DFT results

a free-standing (001) film of 6 cation layers cut from polar orthorhombic (Pca21) ZrO2, polar axis c, 1×2 cell, with 2 × (OH⁻ added on the positive face and H⁺ added on the negative face), doped with 2 Y for Zr and 1 O vacancy per 53 Å² cell, dopants in the middle layers / LDA on r2SCAN+rVV10 geometries (remark: not checked against measurements; the doped film is only metastable; includes a rearrangement of a face) / E_sol vs. Y2O3 (bixbyite, consumed) and ZrO2 (monoclinic, released) -0.131 eV per Y